compound & case & functional & remark & result \\
\hline
surface reaction Ru(CH$_2$C(CH)CH$_2$)(CO)$_3$(ads) → Ru(CO)$_3$(ads) + CH$_2$C(CH)CH$_2$(ads) on RuAl(110) with mixed Al/Ru termination & - & rev-vdW-DF2 & this method puts whole depositions too far uphill; a ligand is bound by another atom than usual & surface reaction energy ΔE, each adsorbate in its own cell 0.38 eV \\
gaseous GaEtCl2 & name: dichloro(ethyl)gallium & binary-encounter-Bethe (BEB) theory on G0W0 levels//ωB97X-D3(BJ) & not checked against measurements & total ionization cross section at an incident electron energy of 12 eV 0.198 Å²; total ionization cross section at an incident electron energy of 15 eV 2.01 Å²; total ionization cross section at an incident electron energy of 20 eV 5.73 Å²; total ionization cross section at an incident electron energy of 30 eV 10.7 Å²; total ionization cross section at an incident electron energy of 50 eV 14.6 Å²; total ionization cross section at an incident electron energy of 70 eV 15.3 Å² \\
monoclinic ZrO$_2$ & interstitial nitrogen atom, M$_{tot}$ = 0 μ_B at q = +5, M$_{tot}$ = 1 μ_B at q = +4, metastable state at q = +5 & DD-r2SCAN & a lower electronic state was found; one charge is never the lowest (negative U); an unsure charge correction; other motions may carry the capture; such barriers missed their lab check, and real ones can be far lower & Marcus barrier height for electron trapping at the defect with charge +5 2.15 eV \\
a-GaZnO (Ga:Zn = 5:1) & Ga atom (bonded to 4 O; 2.70 Å from the defect) at an O vacancy with one H 2.9 Å away (charge -1; as H on metal; the missing O was bonded to 3 Ga; the metals nearest to the vacant site are Ga at 1.6 Å, Ga at 1.6 Å, Ga at 2.1 Å, Ga at 3.4 Å and Ga at 3.4 Å) & r²SCAN & not checked against measurements; a learned potential made the glass; metals trap two of the electrons; without the cell's charged background, about 0.2 eV higher per unit of positive charge; with the core hole its sign may differ & initial-state Ga 1s core-level binding energy shift relative to the Ga average in the defect-free film 0.15 eV; ΔE$_B$(Ga 1s, initial state) with respect to the same site in the defect-free cell 0.01 eV \\